Computed values

Compound	Symmetry	Method	net spin moment [μ_B/atom]
Ca2Cd3Se5	I-4m2	r2SCAN+rVV10	0.00
Fe3Ga2Si4	Cmcm	r2SCAN	0.00
Ba4BiS2	Cmcm	LDA	0.07
Na2MgSi2O6	Fdd2	r2SCAN	0.00
NiRhAs6	C2/m	r2SCAN	0.00
Pt7Ag4	R-3m	r2SCAN	0.00
Nb7W	I4/mmm	r2SCAN	0.00
LiSr2Hg	Amm2	r2SCAN+rVV10	0.00